formula	symmetry	system	theory	remark	result
4H-silicon carbide	P63mc	C_{i}–P_{C} pair	hybrid DFT (HSE06)	P_C–C_i(+3) has rearranged away from the named sites	net spin moment (charge +3) 0 μB
β-silicon nitride	P63/m	V_{Si}–Hf_{Si} pair	hybrid DFT (HSE06)	Hf_Si–v_Si(-4) may not be converged; Hf_Si–v_Si can rearrange into a lower defect	net spin moment (charge -4) 0 μB
monoclinic hafnia	-	Y_{Hf}–S_{O} pair	hybrid DFT (HSE06)	S_O–Y_Hf(+7) may not be converged; a level of S_O–Y_Hf may be missing	net spin moment (charge +7) 0 μB
zinc-blende Si0.5Ge0.5	-	V_{Si}–V_{Si} pair, alloy with ordered site occupancy	hybrid DFT (HSE06)	v_Si–v_Si(-2) can rearrange into a lower defect; v_Si–v_Si can rearrange into a lower defect	net spin moment (charge -2) 0 μB
h-BN	P63/mmc	Be on B's site next to a vacancy of B	hybrid DFT (HSE06)	Be_B–v_B(0) can rearrange into a lower defect; Be_B–v_B(0) has rearranged away from the named sites; Be_B–v_B can rearrange into a lower defect	net spin moment (charge 0) 2 μB
β-Ga2O3	C2/m	vacancy of Ga next to interstitial H	hybrid DFT (HSE06)	v_Ga–H_i(+2) can rearrange into a lower defect; the host may rearrange around v_Ga–H_i(+2); v_Ga–H_i can rearrange into a lower defect	net spin moment (charge +2) 2 μB
rhombohedral perovskite LAO	-	V_{O}–N_{O} pair	hybrid DFT (HSE06)	N_O–v_O(+5) may not be converged	net spin moment (charge +5) 0 μB
hafnium silicate (HfSiO4)	I41/amd	P_{Si}–N_{O} pair	hybrid DFT (HSE06)	N_O–P_Si(-4) has rearranged away from the named sites; some electrons of N_O–P_Si(-4) may be the host's own	net spin moment (charge -4) 0 μB
diamond cubic silicon	Fd-3m	Li_{i}–B_{Si} pair	hybrid DFT (HSE06)	-	net spin moment (charge 0) 0 μB
wurtzite gallium nitride	-	Li_{i}–Be_{Ga} pair	hybrid DFT (HSE06)	-	net spin moment (charge 0) 0 μB
magnesium oxide (MgO)	Fm-3m	B_{Mg}–Al_{Mg} pair	hybrid DFT (HSE06)	Al_Mg–B_Mg(-1) has rearranged away from the named sites; Al_Mg–B_Mg can rearrange into a lower defect	net spin moment (charge -1) 1 μB
monoclinic zirconium dioxide	-	Ti_{Zr}–Mg_{Zr} pair	hybrid DFT (HSE06)	-	net spin moment (charge 0) 0 μB; net spin moment (charge -2) 0 μB; net spin moment (charge -3) 1 μB
2H-molybdenum disulphide	-	V_{Mo}–P_{S} pair	hybrid DFT (HSE06)	P_S–v_Mo can rearrange into a lower defect	net spin moment (charge -2) 1 μB
sphalerite (zinc sulphide)	-	V_{S}–Na_{Zn} pair	hybrid DFT (HSE06)	-	net spin moment (charge +1) 0 μB; net spin moment (charge -1) 0 μB
HfZrO4	Pc	La on Hf's site, an ordered alloy	hybrid DFT (HSE06)	-	net spin moment (charge 0) 1 μB; net spin moment (charge -1) 0 μB
bixbyite indium(III) oxide	Ia-3	V_{O}–V_{In} pair	hybrid DFT (HSE06)	the host may rearrange around v_In–v_O(+3)	net spin moment (charge +3) 2 μB
wurtzite AlN	P63mc	Zr on Al's site next to interstitial N	hybrid DFT (HSE06)	another spin is within 0.1 eV	net spin moment (charge +2) 2 μB
diamond-cubic germanium	Fd-3m	H_{i}–In_{Ge} pair	hybrid DFT (HSE06)	-	net spin moment (charge 0) 0 μB
ZrSiO4	I41/amd	P on Si's site next to a vacancy of Si	hybrid DFT (HSE06)	P_Si–v_Si(+1) can rearrange into a lower defect; the host may rearrange around P_Si–v_Si(+1); P_Si–v_Si can rearrange into a lower defect; another spin is within 0.1 eV	net spin moment (charge +1) 2 μB
zinc-blende indium phosphide	F-43m	Mg_{In}–Mg_{In} pair	hybrid DFT (HSE06)	the host may rearrange around Mg_In–Mg_In(0)	net spin moment (charge 0) 0 μB
α-quartz germania	-	Hf_{Ge}–Hf_{Ge} pair	hybrid DFT (HSE06)	-	net spin moment (charge +1) 1 μB; net spin moment (charge 0) 0 μB
θ-aluminum oxide	-	Si_{Al}–Mg_{Al} pair	hybrid DFT (HSE06)	-	net spin moment (charge +1) 1 μB; net spin moment (charge 0) 0 μB; net spin moment (charge -2) 0 μB
alpha-quartz silica	-	H_{i}–V_{O} pair	hybrid DFT (HSE06)	-	net spin moment (charge +1) 0 μB; net spin moment (charge -1) 0 μB
cubic yttria	Ia-3	N_{O}–Ca_{Y} pair	hybrid DFT (HSE06)	the host may rearrange around Ca_Y–N_O(+5); Ca_Y–N_O(+5) may not be converged	net spin moment (charge +5) 1 μB
2H-tungsten diselenide	P63/mmc	H_{i}–V_{Se} pair	hybrid DFT (HSE06)	another spin is within 0.1 eV	net spin moment (charge -1) 2 μB
bromellite (beryllium oxide)	-	Li_{Be}–B_{Be} pair	hybrid DFT (HSE06)	-	net spin moment (charge +1) 1 μB; net spin moment (charge 0) 0 μB; net spin moment (charge -2) 0 μB
A-type lanthana	-	Si_{La}–Hf_{La} pair	hybrid DFT (HSE06)	-	net spin moment (charge +2) 0 μB
cuprite copper(I) oxide	-	Zn_{Cu}–Cl_{O} pair	hybrid DFT (HSE06)	Cl_O–Zn_Cu(+2) is lower with its parts further apart	net spin moment (charge +2) 0 μB
IGZO (InGaZnO4)	P2/m	Ga_{Zn}–Al_{Zn} pair, alloy with ordered site occupancy	hybrid DFT (HSE06)	-	net spin moment (charge +2) 0 μB
calcium fluoride (CaF2)	Fm-3m	V_{Ca}–La_{Ca} pair	hybrid DFT (HSE06)	the host may rearrange around La_Ca–v_Ca(+1)	net spin moment (charge +1) 0 μB
rutile titanium dioxide	-	Mg_{Ti}–Al_{Ti} pair	hybrid DFT (HSE06)	sensitive to the host's soft mode; the host may rearrange around Al_Ti–Mg_Ti(+1)	net spin moment (charge +1) 2 μB